According to r2SCAN, B1 In1 Sb2 in #115 (-1% uniaxial strain along [100]) has a near-Fermi-level density of states (DOS, window half-width ≈ 0.2 eV) of 0.080 states/eV per atom, an E_strain of 0.720 meV per atom and a uniaxial stress (+ tensile, − compressive) of -0.844 GPa.
According to PBEsol+SOC, In1 Mn1 Sn1 in #129 has a calculated electronic band gap of 0.0 eV.
According to r2SCAN, O3 Te1 in #167 (+3% uniaxial strain along [0001]) has a min. optical phonon freq. at Γ (imag. as negative) of 218.5 1/cm, a ⟨ε∞⟩ of 4.670 and a long-wavelength refractive index n∞ averaged over polarisation directions of 2.161.
According to PBEsol, ordered Be2Zr0.5Ti0.5 in #71 (+1% biaxial strain in the (001) plane) (remark: without LO-TO splitting) has a highest optical phonon frequency at Γ of 637 1/cm.
According to optB88-vdW, B1 C1 Rh1 Y1 in #129 has an atomic volume of 13 A^3/atom.
Measurements on unstrained Ge1 In1 Sb1 Te4 (trigonal) find a density of 6.4722 g/cm³ (X-ray density from lattice parameters). According to r2SCAN+rVV10, Ge1 In1 Sb1 Te4 in #160 (+1% biaxial strain in the (0001) plane) has a lattice parameter along the a axis of 4.296 Å, a lattice parameter c of 40.22 Å, a density of 6.353 g/cm3, a ⟨dNN⟩ of 2.955 Å, a shortest Sb–neighbor distance in the first coordination shell of 2.991 Å and a maximum first-shell bond length around antimony of 3.207 Å.
At the PBEsol level, LaIn2HgSi in I4mm shows a heat of formation of -0.3 eV/atom.
At the LDA level, Ba1 Sn3 Te4 in #221 (remark: doubtful: the cell and its end members may not have kept one structure) shows a mixing energy relative to SnTe and BaTe in the Fm-3m structure of 85.03 meV per atom.
At the rev-vdW-DF2+U level, Er1 Fe2 Si2 in #139 (+2% biaxial strain in the (001) plane, other dimensions held) shows a magnetic moment of 0.6 Bohr magnetons per atom.
At the PBEsol level, As1 Ga3 In1 N1 P2 in #25 (-3% biaxial strain in the (001) plane) shows a calculated electronic band gap of 0.0 eV.
According to PET-OMat-S (machine-learned potential), Al1 Ni2 Rh1 in #123 has a min. optical phonon freq. at Γ (imag. as negative) of 164.4 1/cm.
At the r2SCAN+D3(BJ) level, Na4PdPtSe4 in Cm (remark: doubtful: it includes the strain energy of another functional's geometry) shows a heat of formation of -1.0 eV/atom.
According to r2SCAN, alpha-PbO2 in #60 (+1% uniaxial strain along [100], other dimensions held) has a min. optical phonon freq. at Γ (imag. as negative) of 82.00 1/cm.
According to HSE06, Cl6 Ge1 Rb1 Sc1 in #149 (remark: without LO-TO splitting) has a highest optical phonon frequency at Γ of 305 1/cm.
According to HSE12s, Ba1 F6 Pd1 in #225 has an atomic volume of 22 A^3/atom.
At the PBEsol level, Ag2 S1 Se3 Si1 Zn1 in #31 shows an electron effective mass of 0.12 m_0.